DFT results

| Formula | Space group | Case | Method | Remark | Result |
|---|---|---|---|---|---|
| BaSn(AsO₄)₂ | P-3, trigonal | - | DFT-r2SCAN | without LO-TO splitting | highest optical phonon frequency at Γ 920 1/cm |
| Ru2HfSi | Fm-3m | - | HSE06+SOC | - | undoped Seebeck coefficient at 600 K 379 μV K⁻¹; undoped Seebeck coefficient at 900 K 263 μV K⁻¹ |
| Ca₂MgAs₂ | Cmc2₁, orthorhombic | holes | r2SCAN+SOC | - | Seebeck coefficient at 600 K and a carrier concentration of 1e+18 cm⁻³ 600 μV K⁻¹; Seebeck coefficient at 600 K and a carrier concentration of 1e+19 cm⁻³ 404 μV K⁻¹; Seebeck coefficient at 600 K and a carrier concentration of 1e+20 cm⁻³ 220 μV K⁻¹; Seebeck coefficient at 600 K and a carrier concentration of 1e+21 cm⁻³ 92 μV K⁻¹ |
| SnP₂S₆ | R3, rhombohedral | - | r2SCAN+SOC | - | intrinsic a-axis conductivity normalised by the relaxation time τ at 900 K 0.00090 ×10¹⁸ per Ω m s; conductivity-to-relaxation-time ratio (undoped, c direction, 900 K) 0.00020 ×10¹⁸ per Ω m s |